First-principles data

monoclinic V₂W₃ in C2/m (+2.4% strain applied along the [001] axis) was studied in PET-MAD-S 1.6 (machine-learned potential), where its strain energy equals 6.858 meV/atom and its uniaxial stress σ (positive in tension) equals 5.956 GPa.
wurtzite GaAs in P63mc (+6.75% shear strain between [11-20] and [1-100]) was studied in GGA-PBEsol, where its strain energy equals 13.68 meV/atom and its τ equals 2.808 GPa.